Simulation summary

diamond cubic Si (Fd-3m), In on Si's site next to interstitial O, charge 0, spin 1/2, about Cs symmetry, nucleus: Si with 1 O at 1.64 Å and 3 Si at 2.33 to 2.35 Å, 3.18 Å from the atom with the most spin; r2SCAN on HSE06 geometries (remark: the isotropic part lacks core polarization); ²⁹Si isotropic hyperfine coupling constant: -16.9 MHz; b(²⁹Si) (A∥ = a + 2b): -1.90 MHz